We ran r2SCAN and r2SCAN+rVV10 on Ba4OBr6 (P6_3mc) and found that its maximum Pockels coefficient r_max is 0.65 pm/V, its maximum electro-optic figure of merit n³r is 3.93 pm/V and its highest n³r normalized by the relative permittivity in the field direction is 0.49 pm/V.

We ran r²SCAN on MgCdS2 (P-4m2) and found that its maximum Pockels coefficient r_max is 2.01 pm/V, its maximum electro-optic figure of merit n³r is 19.3 pm/V and its highest n³r normalized by the relative permittivity in the field direction is 2.57 pm/V.

We ran r²SCAN on lanthanum indium sulfide (La5InS8) (I-4) and found that its maximum Pockels coefficient r_max is 0.89 pm/V, its maximum electro-optic figure of merit n³r is 21.3 pm/V and its highest n³r normalized by the relative permittivity in the field direction is 0.85 pm/V.

We ran r²SCAN on zinc beryllium selenide (ZnBeSe2) (Cm) and found that its maximum Pockels coefficient r_max is 1.25 pm/V, its maximum electro-optic figure of merit n³r is 18.7 pm/V and its highest n³r normalized by the relative permittivity in the field direction is 2.16 pm/V.

When strontium calcium tungsten oxide (Sr2CaWO6) (Pmmn) is calculated with r²SCAN, the maximum Pockels coefficient r_max is 0.00 pm/V, the maximum electro-optic figure of merit n³r is 0.00 pm/V and the highest n³r normalized by the relative permittivity in the field direction is 0.00 pm/V.

We ran r²SCAN on Cu2CdSiS4 (I-42m) and found that its maximum Pockels coefficient r_max is 1.44 pm/V, its maximum electro-optic figure of merit n³r is 25.6 pm/V and its highest n³r normalized by the relative permittivity in the field direction is 2.64 pm/V.

We ran r²SCAN on zinc scandium gallium oxide (Zn3ScGaO6) (R3m) and found that its maximum Pockels coefficient r_max is 0.68 pm/V, its maximum electro-optic figure of merit n³r is 5.52 pm/V and its highest n³r normalized by the relative permittivity in the field direction is 0.45 pm/V.

When lanthanum zinc titanium oxide (La2ZnTi3O10) (I-4m2) is calculated with r²SCAN, the maximum Pockels coefficient r_max is 1.28 pm/V, the maximum electro-optic figure of merit n³r is 16.1 pm/V and the highest n³r normalized by the relative permittivity in the field direction is 0.50 pm/V.

We ran r²SCAN on Li2SeO4·H2O (P2_1) and found that its maximum Pockels coefficient r_max is 1.13 pm/V, its maximum electro-optic figure of merit n³r is 4.07 pm/V and its highest n³r normalized by the relative permittivity in the field direction is 0.66 pm/V.

We ran r²SCAN on AlGeP (P3m1) and found that its maximum Pockels coefficient r_max is 0.88 pm/V, its maximum electro-optic figure of merit n³r is 25.5 pm/V and its highest n³r normalized by the relative permittivity in the field direction is 2.26 pm/V.

When cadmium aluminum molybdenum oxide (Cd4Al6MoO16) (I-43m) is calculated with r²SCAN, the maximum Pockels coefficient r_max is 0.10 pm/V, the maximum electro-optic figure of merit n³r is 0.49 pm/V, the highest n³r normalized by the relative permittivity in the field direction is 0.07 pm/V and the refraction index is 1.725.

When tin arsenide (Sn3As4) (P-43m) is calculated with r2SCAN and r2SCAN+rVV10, the maximum Pockels coefficient r_max is 5.06 pm/V, the maximum electro-optic figure of merit n³r is 298 pm/V, the highest n³r normalized by the relative permittivity in the field direction is 17.3 pm/V and the refraction index is 3.892.

We ran r²SCAN on BaMg3TiN4 (Cm) and found that its maximum Pockels coefficient r_max is 5.41 pm/V, its maximum electro-optic figure of merit n³r is 74.8 pm/V and its highest n³r normalized by the relative permittivity in the field direction is 4.67 pm/V.

We ran r²SCAN on FeSi4As4 (P1) and found that its maximum Pockels coefficient r_max is 0.61 pm/V, its maximum electro-optic figure of merit n³r is 40.7 pm/V and its highest n³r normalized by the relative permittivity in the field direction is 2.03 pm/V.

We ran r2SCAN and r2SCAN+rVV10 on BaSrMgAs2 (Cmc21) and found that its maximum Pockels coefficient r_max is 2.15 pm/V, its maximum electro-optic figure of merit n³r is 48.3 pm/V and its highest n³r normalized by the relative permittivity in the field direction is 3.28 pm/V.

We ran r2SCAN and r2SCAN+rVV10 on In2TeS5 (P1) and found that its maximum Pockels coefficient r_max is 10.4 pm/V, its maximum electro-optic figure of merit n³r is 168 pm/V and its highest n³r normalized by the relative permittivity in the field direction is 13.2 pm/V.